We ran LDA on r²SCAN+rVV10 geometries on a freestanding (-101)-oriented monoclinic ZrO2 (P21/c) thin film with a thickness of 8 cation layers (2×1 surface cell, no adsorbates) (remark: not checked against measurements) and found that its specific surface energy (mean of both faces) is 1.5 J/m², its E_rel (reference: bulk monoclinic P21/c) is 418.7 meV per cation and its absolute value of the vacuum-level discontinuity across the film is 0.00 eV.

We ran r²SCAN on r²SCAN+rVV10 geometries on an isolated slab with 8 metal-atom layers built from bulk non-polar Pbcn Hf0.5Zr0.5O2 in the (011) orientation (Miller indices referred to a 4.9 × 5.7 × 5.2 Å cell, alternating Hf and Zr planes, clean surface) (remark: not checked against measurements) and found that its specific surface energy (mean of both faces) is 1.7 J/m², its E_rel (reference: bulk monoclinic P21/c) is 624.1 meV per cation, its E_rel of the parent crystal (reference: bulk monoclinic P21/c) is 107.4 meV per cation and its absolute value of the vacuum-level discontinuity across the film is 0.28 eV.